When a monoclinic zinc metavanadate (001)/fluorite calcium fluoride (111) junction, lattice match 2 is calculated with r2SCAN+rVV10 with HSE06 band edges, the valence-band edge of the film above that of the substrate is 2.73 eV and the conduction-band edge of the film above that of the substrate is -3.18 eV. When F-43m ZnSe(110) on P-4m2 AlInP2(100) [zincblende (110)] is calculated with r2SCAN+rVV10 with HSE06 band edges, the valence-band edge of the film above that of the substrate is -0.358 eV and the conduction-band edge of the film above that of the substrate is -0.204 eV. When P63mc InN(11-20) on Pnnm RuP2(101) is calculated with r2SCAN+rVV10 with HSE06 band edges, the valence-band edge of the film above that of the substrate is -1.15 eV and the conduction-band edge of the film above that of the substrate is -1.51 eV. When a cubic lead telluride (100)/rhombohedral lanthanum aluminate (01-12) junction is calculated with r2SCAN+rVV10 with HSE06 band edges, the valence-band edge of the film above that of the substrate is 1.88 eV and the conduction-band edge of the film above that of the substrate is -2.98 eV. We ran r2SCAN+rVV10 with HSE06 band edges on an orthorhombic silver selenate (001)/orthorhombic silver sulfate (001) junction and found that its valence-band edge of the film above that of the substrate is -0.226 eV and its conduction-band edge of the film above that of the substrate is -1.35 eV. When a cubic scandium fluoride (100)/PuBr3-type dysprosium chloride (001) junction is calculated with r2SCAN+rVV10 with HSE06 band edges (remark: 4f levels left out), the valence-band edge of the film above that of the substrate is -3.27 eV and the conduction-band edge of the film above that of the substrate is 0.738 eV. We ran r2SCAN+rVV10 with HSE06 band edges on a brownmillerite-type dicalcium aluminate (010)/loellingite iron diarsenide (010) junction and found that its valence-band edge of the film above that of the substrate is -1.53 eV and its conduction-band edge of the film above that of the substrate is 2.43 eV. We ran r2SCAN+rVV10 with HSE06 band edges on a rhombohedral Ca2PI (10-14)/cubic indium phosphide (110) junction and found that its valence-band edge of the film above that of the substrate is -0.315 eV and its conduction-band edge of the film above that of the substrate is 0.628 eV.